Simulation summary

According to r2SCAN, Y6Ni2S [P21/c] has a nearest neighbours (Y–S) of 2.67 Å and a nearest neighbours (Y–Ni) of 2.74 Å.
At the r2SCAN+U level, Ce2BrCl5 [Pm] shows an electrons per atom (filled shells, Ce 5d) of 1.5, an electrons per atom (filled shells, Ce 4f) of 1.2, a band centre from the valence band top (filled shells, Ce 4f) of -0.19 eV, an electrons per atom (filled shells, Br 4p) of 5.3, a band centre from the valence band top (filled shells, Br 4p) of -2.13 eV and an electrons per atom (filled shells, Cl 3p) of 5.4.
At the r2SCAN level, tetragonal CuAuSn [I4/mmm] shows a bulk modulus of 104 GPa.
At the r2SCAN level, orthorhombic NbFe3B2 [Cmmm] shows a nearest neighbours (Fe–B) of 2.01 Å and a nearest neighbours (Nb–B) of 2.73 Å.
According to r2SCAN shifted to the HSE06 gap, tetragonal Rb2BaPt2(CN)8 [P4/mmm] has an onset of direct absorption at 1 per μm of 2.78 eV, a calculated onset above band gap of 0.00 eV, an onset of direct absorption at 10 per μm of 2.96 eV, a direct absorption at 589 nm of 0.00 per μm and an efficiency of an ideal solar cell 0.5 μm thick by direct absorption of 7.2 %.
According to r2SCAN, cubic Mn2Pd6B [Fm-3m] has a permittivity at 633 nm (ε1) of -6.8 and a permittivity at 633 nm (ε2) of 30.
At the r2SCAN level, CaLaZn2Si2 [P-3m1] shows an electrons per atom (filled shells, La 5d) of 2.4, a band centre from the Fermi level (filled shells, La 5d) of -2.32 eV, an electrons per atom (filled shells, La 4f) of 0.2, a band centre from the Fermi level (filled shells, La 4f) of -1.79 eV, an electrons per atom (filled shells, Zn 3d) of 9.9 and a band centre from the Fermi level (filled shells, Zn 3d) of -7.66 eV.
At the HSE06 level, CsCeTiS4 [P21/m] shows a calculated band gap of 3.17 eV.
At the r2SCAN+rVV10 shifted to the HSE06 gap level, AlGeBr5 [Cc] shows a refractive index at 589 nm (at 58° from c) of 2.00, a refractive index at 589 nm (along b) of 2.04 and a refractive index at 589 nm (at 31° from a) of 2.10.
According to r2SCAN, Mg3TiAu4 [Pmmm] has a mean Bader charge (Mg) of 1.61 e, a mean Bader charge (Ti) of 1.43 e and a mean Bader charge (Au) of -1.57 e.
According to r2SCAN+U, Ca4Ti4O11 [Pm] has a bulk over shear modulus of 1.99, a longitudinal sound speed of 7.83 km/s, a transverse sound speed of 4.30 km/s, a mean sound speed of 4.79 km/s, a Debye temperature of 625 K and a minimum lattice thermal conductivity of 1.8 W/(m K).
At the r2SCAN level, tetragonal BaAg6Zn2 [P4/mmm] shows a nearest neighbours (Zn–Zn) of 2.67 Å, a nearest neighbours (Ag–Zn) of 2.68 Å, a nearest neighbours (Ag–Ag) of 2.83 Å and a nearest neighbours (Ba–Ag) of 3.53 Å.
According to r2SCAN, tetragonal TiNbRhAu [P4mm] has an interband ε2 (0.5 eV) of 90, an interband ε2 (0.75 eV) of 61, an interband ε2 (1 eV) of 44, an interband ε2 (1.25 eV) of 34, an interband ε2 (1.5 eV) of 29 and an interband ε2 (2 eV) of 22.
According to r2SCAN+rVV10, rhombohedral CaMg3Br8 [R-3m] has a mean Bader basin volume (Ca) of 13.1 Å³, a mean Bader basin volume (Mg) of 6.0 Å³ and a mean Bader basin volume (Br) of 37.9 Å³.
According to r2SCAN, Mg3Pt4In [I4/mmm] has a mean Bader charge (Mg) of 1.63 e, a mean Bader charge (Pt) of -1.40 e and a mean Bader charge (In) of 0.72 e.
At the r2SCAN level, tetragonal ordered NiIn0.5Al0.5 [P4/mmm] shows an interband ε2 (3 eV) of 9.4 and an interband ε2 (5 eV) of 16.